Computed values

At the transition-state theory on HSE06-D3(BJ)//r²SCAN+rVV10 level, the reaction O-H* + GaMe3 → O-GaMe2* + CH4 (GaMe3 = trimethylgallium) on amorphous SiO2 with 4.1 OH/nm² (1.45 nm² periodic slab, gas held at 10 Pa) (remark: r2SCAN+rVV10 missed its lab check on sticking probabilities; one patch of a glass that a learned potential made; the slab has a lower form) shows a log10 of the net rate per site in s⁻¹, ignoring competing reactions (150 °C) of 3.6, a log10 of the net rate per site in s⁻¹, ignoring competing reactions (250 °C) of 2.7, a log10 of the net rate per site in s⁻¹, ignoring competing reactions (350 °C) of 2.1 and a log10 of the net rate per site in s⁻¹, ignoring competing reactions (450 °C) of 1.7.
At the transition-state theory on r²SCAN+rVV10 level, the reaction Mo(NtBu)2(NMe2)2 → Mo(NtBu)2(NMe2)* + NMe2* (Mo(NtBu)2(NMe2)2 = bis(tert-butylimido)bis(dimethylamido)molybdenum) at a full inhibitor layer of butylphosphonic acid (bound by BuPO3H2 → PC4H10O3* + ½ H2; 5.9 per nm²) on bare Mo(110) surface (1.54 nm² periodic slab, gas held at 10 Pa) (remark: not checked against measurements; a structure isn't fully relaxed; a surface atom is drawn up, over an unknown barrier; an inhibitor lifts off the surface, over an unknown barrier; from a constrained structure, not a true saddle; includes a rearrangement of the surface; its electronic state is in doubt; the final products' energy is unknown; the inhibitors move aside, over an unknown barrier; with estimated vibrations) shows a log10 of the net rate per site in s⁻¹, ignoring competing reactions (150 °C) of -58.7, a log10 of the net rate per site in s⁻¹, ignoring competing reactions (250 °C) of -48.9 and a log10 of the net rate per site in s⁻¹, ignoring competing reactions (350 °C) of -42.2.
According to transition-state theory on r²SCAN+rVV10, the reaction [C6H15O3Si]* + Hf(NMe2)4 → NMe2* + [C6H15O3Si]Hf(NMe2)3* (Hf(NMe2)4 = tetrakis(dimethylamido)hafnium) at a full inhibitor layer of trimethoxy(propyl)silane (bound by Si(nPr)(OMe)3 → SiC6H15O3* + ½ H2; 1.8 per nm²) on bare Pt(111) surface (1.67 nm² periodic slab, gas held at 10 Pa) (remark: not checked against measurements; an unconfirmed saddle; the product can fall back, so it assumes a further step that takes 1 s; with estimated vibrations) has a log10 of the net rate per site in s⁻¹, ignoring competing reactions (150 °C) of -16.2, a log10 of the net rate per site in s⁻¹, ignoring competing reactions (250 °C) of -16.7 and a log10 of the net rate per site in s⁻¹, ignoring competing reactions (350 °C) of -16.9.
According to transition-state theory on r²SCAN+rVV10, the reaction PhPO3H2 → C6H6O3P* + H* (by O-H scission; PhPO3H2 = phenylphosphonic acid) on amorphous HfO2 with 6.7 OH/nm² (1.19 nm² periodic slab, gas held at 10 Pa) (remark: this method missed its lab check on sticking probabilities; no saddle was found; one patch of a glass that a learned potential made; the product can fall back, so it assumes a further step that takes 1 s) has a log10 of the net rate per site in s⁻¹, ignoring competing reactions (150 °C) of 4.3, a log10 of the net rate per site in s⁻¹, ignoring competing reactions (250 °C) of 4.3, a log10 of the net rate per site in s⁻¹, ignoring competing reactions (350 °C) of 3.5 and a log10 of the net rate per site in s⁻¹, ignoring competing reactions (450 °C) of 0.8.
According to transition-state theory on ωB97M-V//r²SCAN+rVV10, the reaction Ru(tmm)(CO)3 → Ru(tmm)(CO)2* + CO (Ru(tmm)(CO)3 = tricarbonyl(trimethylenemethane)ruthenium) at a full inhibitor layer of butylphosphonic acid (bound by BuPO3H2 + OH* → PC4H10O3* + H2O; 4.5 per nm²) on hydroxylated monoclinic ZrO2(-111) with 4.5 bridging OH nm⁻² (1.33 nm² periodic slab, gas held at 10 Pa) (remark: not checked against measurements; a surface atom is drawn up, over an unknown barrier; from a constrained structure, not a true saddle; the final products' energy is unknown; the reference layer relaxed to a lower form; with estimated vibrations) has a log10 of the net rate per site in s⁻¹, ignoring competing reactions (150 °C) of -93.5, a log10 of the net rate per site in s⁻¹, ignoring competing reactions (250 °C) of -75.8 and a log10 of the net rate per site in s⁻¹, ignoring competing reactions (350 °C) of -63.7.
At the transition-state theory on rev-vdW-DF2//r²SCAN+rVV10 level, the reaction O-H* + HfCl4 → O-HfCl3* + HCl on amorphous Ta2O5 with 4.7 OH/nm² (1.27 nm² periodic slab, gas held at 10 Pa) (remark: this method missed its lab check on sticking probabilities; a lower path may exist; one patch of a glass that a learned potential made; other bonds change too; the slab has a lower form; with estimated vibrations) shows a log10 of the net rate per site in s⁻¹, ignoring competing reactions (150 °C) of 4.2, a log10 of the net rate per site in s⁻¹, ignoring competing reactions (250 °C) of 4.1, a log10 of the net rate per site in s⁻¹, ignoring competing reactions (350 °C) of 4.1 and a log10 of the net rate per site in s⁻¹, ignoring competing reactions (450 °C) of 4.0.
According to transition-state theory on HSE06-D3(BJ)//r²SCAN+rVV10, the reaction N-H* + HfCp2Me2 → N-Hf(C5H5)2Me* + CH4 (HfCp2Me2 = bis(cyclopentadienyl)dimethylhafnium) at a full inhibitor layer of butanal (bound by butanal → C4H8O*; 0.9 per nm²) on amorphous Si3N4 film surface with NH2 and NH site densities of 4.3 and 4.3 nm⁻², respectively (1.16 nm² periodic slab, gas held at 10 Pa) (remark: not checked against measurements; its edge-sharing tetrahedra may be unusually reactive; one patch of a glass that a learned potential made; the slab has a lower form; with estimated vibrations) has a log10 of the net rate per site in s⁻¹, ignoring competing reactions (150 °C) of -2.3, a log10 of the net rate per site in s⁻¹, ignoring competing reactions (250 °C) of -2.4 and a log10 of the net rate per site in s⁻¹, ignoring competing reactions (350 °C) of -2.5.
At the transition-state theory on optB88-vdW//r²SCAN+rVV10 level, the reaction MoO2(acac)2 → MoO(acac)2* + O* (with further changes of bonds; MoO2(acac)2 = bis(acetylacetonato)dioxomolybdenum) on clean C54-TiSi2(001) (1.57 nm² periodic slab, gas held at 10 Pa) (remark: r2SCAN+rVV10 missed its lab check on sticking probabilities; a higher saddle may lie on the way; includes a rearrangement of the surface; its electronic state is in doubt; other bonds change too; the slab has a lower form) shows a log10 of the net rate per site in s⁻¹, ignoring competing reactions (150 °C) of 4.2, a log10 of the net rate per site in s⁻¹, ignoring competing reactions (250 °C) of 4.1, a log10 of the net rate per site in s⁻¹, ignoring competing reactions (350 °C) of 4.1 and a log10 of the net rate per site in s⁻¹, ignoring competing reactions (450 °C) of 4.0.
According to transition-state theory on optB88-vdW//r²SCAN+rVV10, the reaction HfCp2Me2 → Hf(C5H5)Me2* + C5H5* (HfCp2Me2 = bis(cyclopentadienyl)dimethylhafnium) on bare Cu(111) surface (0.88 nm² periodic slab, gas held at 10 Pa) (remark: r2SCAN+rVV10 missed its lab check on sticking probabilities; crowded by its periodic images; the product can fall back, so it assumes a further step that takes 1 s; with estimated vibrations) has a log10 of the net rate per site in s⁻¹, ignoring competing reactions (150 °C) of -9.1, a log10 of the net rate per site in s⁻¹, ignoring competing reactions (250 °C) of -9.4, a log10 of the net rate per site in s⁻¹, ignoring competing reactions (350 °C) of -10.2 and a log10 of the net rate per site in s⁻¹, ignoring competing reactions (450 °C) of -10.7.
At the transition-state theory on optB88-vdW//r²SCAN+rVV10 level, the reaction Ru(EtCp)2 → C14H17Ru* + H* (by C-H scission, on the surface's metal atoms; Ru(EtCp)2 = bis(ethylcyclopentadienyl)ruthenium) at a full inhibitor layer of butanal (bound by butanal → C4H7O* + ½ H2; 5.6 per nm²) on clean TiN (100) facet (1.78 nm² periodic slab, gas held at 10 Pa) (remark: not checked against measurements; a higher saddle may lie on the way; an unconfirmed saddle; assumes that the H is carried off; with estimated vibrations) shows a log10 of the net rate per site in s⁻¹, ignoring competing reactions (150 °C) of -26.9, a log10 of the net rate per site in s⁻¹, ignoring competing reactions (250 °C) of -21.9 and a log10 of the net rate per site in s⁻¹, ignoring competing reactions (350 °C) of -18.5.
According to transition-state theory on rev-vdW-DF2//r²SCAN+rVV10, the reaction O-[C4H12NSi]* + HfCl4 → O-HfCl3* + [C4H12NSi]Cl at a full inhibitor layer of bis(dimethylamino)dimethylsilane (bound by SiMe2(NMe2)2 + H* → SiC4H12N* + C2H7N; 1.8 per nm²) on amorphous Al2O3 with 7.2 OH per nm² (1.11 nm² cell, gas at 10 Pa) (remark: not checked against measurements; an unconfirmed saddle; one patch of a glass that a learned potential made; the separated products may be too high; the slab has a lower form; with estimated vibrations) has a log10 of the net rate per site in s⁻¹, ignoring competing reactions (150 °C) of -13.4, a log10 of the net rate per site in s⁻¹, ignoring competing reactions (250 °C) of -11.2 and a log10 of the net rate per site in s⁻¹, ignoring competing reactions (350 °C) of -9.7.
According to transition-state theory on r²SCAN+rVV10, the reaction Ru(tmm)(CO)3 → Ru(tmm)(CO)2* + CO* (Ru(tmm)(CO)3 = tricarbonyl(trimethylenemethane)ruthenium) at a full inhibitor layer of benzaldehyde (bound by benzaldehyde → C7H5O* + ½ H2; 2.5 per nm²), less one molecule per cell, on bare Ru(0001) (1.57 nm² cell, gas at 10 Pa) (remark: not checked against measurements; from a constrained structure, not a true saddle; the inhibitors move aside, over an unknown barrier; the rate leaves out the wait in a deeper state, so may be far too fast; the top may be a constrained point on the way into the layer; with estimated vibrations) has a log10 of the net rate per site in s⁻¹, ignoring competing reactions (150 °C) of 2.0, a log10 of the net rate per site in s⁻¹, ignoring competing reactions (250 °C) of 1.3 and a log10 of the net rate per site in s⁻¹, ignoring competing reactions (350 °C) of 0.8.
At the transition-state theory on optB88-vdW//r²SCAN+rVV10 level, the reaction Zr(NMe2)4 → C8H23N4Zr* + H* (by C-H scission; Zr(NMe2)4 = tetrakis(dimethylamido)zirconium) on bare W(110) surface (1.13 nm² periodic slab, gas held at 10 Pa) (remark: r2SCAN+rVV10 missed its lab check on sticking probabilities) shows a log10 of the net rate per site in s⁻¹, ignoring competing reactions (150 °C) of 4.2, a log10 of the net rate per site in s⁻¹, ignoring competing reactions (250 °C) of 4.1, a log10 of the net rate per site in s⁻¹, ignoring competing reactions (350 °C) of 4.1 and a log10 of the net rate per site in s⁻¹, ignoring competing reactions (450 °C) of 4.1.
According to transition-state theory on optB88-vdW//r²SCAN+rVV10, the reaction O-H* + MoO2Cl2 → O-MoO2Cl* + HCl at a full inhibitor layer of (dimethylamino)trimethylsilane (bound by SiMe3(NMe2) + H* → SiC3H9* + C2H7N; 2.7 per nm²) on amorphous WO3 with 4.1 OH per nm² (a model of tungsten's native oxide) (1.46 nm² cell, gas at 10 Pa) (remark: not checked against measurements; from a constrained structure, not a true saddle; one patch of a glass that a learned potential made; the products lie above the transition state; with estimated vibrations) has a log10 of the net rate per site in s⁻¹, ignoring competing reactions (250 °C) of -11.2, a log10 of the net rate per site in s⁻¹, ignoring competing reactions (400 °C) of -8.4 and a log10 of the net rate per site in s⁻¹, ignoring competing reactions (550 °C) of -6.8.
At the transition-state theory on rev-vdW-DF2//r²SCAN+rVV10 level, the reaction O-H* + RuCpEt(CO)2 → O-Ru(C5H5)(CO)2* + C2H6 (RuCpEt(CO)2 = dicarbonyl(cyclopentadienyl)(ethyl)ruthenium) on amorphous TiO2 with 4.1 OH/nm² (1.46 nm² periodic slab, gas held at 10 Pa) (remark: this method missed its lab check on sticking probabilities; one patch of a glass that a learned potential made) shows a log10 of the net rate per site in s⁻¹, ignoring competing reactions (150 °C) of -3.7, a log10 of the net rate per site in s⁻¹, ignoring competing reactions (250 °C) of -3.3, a log10 of the net rate per site in s⁻¹, ignoring competing reactions (350 °C) of -3.0 and a log10 of the net rate per site in s⁻¹, ignoring competing reactions (450 °C) of -2.8.
At the transition-state theory on rev-vdW-DF2//r²SCAN+rVV10 level, the reaction [C2H3O2]* + HfCl4 → Cl* + [C2H3O2]HfCl3* at a full inhibitor layer of acetic acid (bound by AcOH + OH* → C2H3O2* + H2O; 3.8 per nm²) on amorphous-like RuO2 layer on Ru(0001) with 3.8 surface OH per nm² (modelling Ru's native oxide) (1.57 nm² periodic slab, gas held at 10 Pa) (remark: not checked against measurements; from a constrained structure, not a true saddle; its electronic state is in doubt; one patch of a glass that a learned potential made; other bonds change too; the product can fall back, so it assumes a further step that takes 1 s; with estimated vibrations) shows a log10 of the net rate per site in s⁻¹, ignoring competing reactions (150 °C) of -20.6, a log10 of the net rate per site in s⁻¹, ignoring competing reactions (250 °C) of -17.0 and a log10 of the net rate per site in s⁻¹, ignoring competing reactions (350 °C) of -16.4.
At the transition-state theory on r²SCAN+rVV10 level, the reaction [C4H9S]* + Ru(tmm)(CO)3 → [C4H9S]Ru(tmm)(CO)2* + CO (Ru(tmm)(CO)3 = tricarbonyl(trimethylenemethane)ruthenium) at a full inhibitor layer of butanethiol (bound by BuSH → C4H9S* + ½ H2; 6.1 per nm²) on bare Co(0001) surface (1.47 nm² periodic slab, gas held at 10 Pa) (remark: not checked against measurements; from a constrained structure, not a true saddle; the final products' energy is unknown; with estimated vibrations) shows a log10 of the net rate per site in s⁻¹, ignoring competing reactions (150 °C) of -84.0, a log10 of the net rate per site in s⁻¹, ignoring competing reactions (250 °C) of -68.2 and a log10 of the net rate per site in s⁻¹, ignoring competing reactions (350 °C) of -57.4.